Computed values

Compound & Symmetry & Method & Remark & Energy of mixing from CaHfGeO5 and CaZrGeO5 in the C2/c structure [meV/atom] \\
\hline
ordered CaHf$_{0.5}$Zr$_{0.5}$GeO$_5$ & P$\bar{1}$, no. 2 & SevenNet-0 (machine-learned potential) & doubtful: the cell and its end members may not have kept one structure & -0.859 \\